DFT results

LDA gives RuPt7Al8 in Pm-3m (remark: doubtful: it includes the strain energy of another functional's geometry) an energy of mixing from RuAl and PtAl in the Pm-3m structure of -16.12 meV/atom.
PET-OMat-S (machine-learned potential) predicts that Ru3Pt5Al8 in Pm-3m has an energy of mixing from RuAl and PtAl in the Pm-3m structure of -78.21 meV/atom and a Poisson's ratio (Hill average) of 0.359.